H/Ge(100)-(2×1) (1 ML, one H per dimer atom), surface Ge atom (bonded to 3 Ge, and to Zr of the adsorbate; 0.3 Å above the adsorbate-free surface's top heavy atom) beside the adsorbed product of the step Ge-H* + ZrCp(NMe2)3 → Ge-Zr(C5H5)(NMe2)2* + HNMe2, coverage = 0.78/nm2 by r²SCAN ΔSCF on r²SCAN+rVV10 geometries (remark: its lab check passed, but had no case like this; a 3p hole stands in for the 3d one; the product may have lower forms) -> Ge 3d5/2 core ionization energy (relative to the vacuum level of the surface with no adsorbate, calibrated using one experimental peak) 33.25 eV, XPS chemical shift of Ge 3d5/2 from the substrate component -0.40 eV, Ge 3d5/2 core-level shift excluding final-state screening, relative to the same line of the substrate -0.41 eV, final-state (screening) contribution to the Ge 3d5/2 binding energy shift from the substrate line 0.01 eV